Within PBE+D3(BJ), the neutral Te vacancy (site 5 of 8) in Sb6SeTe8 (P1) (30-atom cell, μ_i = μ_i(pure element)) is found to have a formation enthalpy of 1.48 eV.
A Hf-for-Zr substitution in Zr-Ir compound Zr2Ir (I4/mcm) (1-in-16 replacement) was studied in GGA-PBEsol, where its lattice parameter a equals 6.458 Å, its unit-cell parameter c equals 5.644 Å, its doped-site bond distance d_avg, averaged over the 15 nearest neighbours equals 3.226 Å and its lattice volume change on a per-atom basis equals -0.114 %.
The (110) facet of CrB4 (chromium tetraboride) (Immm) (4.8 Å thin film) was studied in LDA (remark: doubtful), where its average nearest-neighbor distance equals 1.735 Å, its distance between the top and bottom atomic planes of the slab equals 3.089 Å and its minimum atomic pair distance r_min equals 1.631 Å.
A N-for-O substitution in strontium palladium oxide (SrPd3O4) (Pm-3n) (1-in-16 replacement) was studied in r²SCAN, where its electronic DOS in a window of about ±0.4 eV centered on the Fermi energy equals 0.284 states/eV per atom.
Re3MoO12 (Cmmm) was studied in LDA, where its lattice parameter a equals 7.509 Å, its unit-cell edge length b equals 15.03 Å and its unit-cell parameter c equals 3.751 Å.
The (11-20) facet of Ti-Al compound TiAl4 (R-3m) (4.4 Å thin film) was studied in r²SCAN, where its γ_surf equals 1.27 J/m².
GeO16SiSn6 (Pmmm) was studied in rigid-ion Morse (force field), where its bulk elastic modulus equals 227 GPa.
Neutral interstitial O in WO3 (tungsten(VI) oxide) (P-421m) (32-atom host supercell) was studied in HSE06@PBE, where its theoretical highest occupied to lowest unoccupied eigenvalue gap equals 2.397 eV, its net magnetic moment of the simulation cell (spin only) equals 2 μB and its largest atomic spin magnetic moment equals 1.047 μB.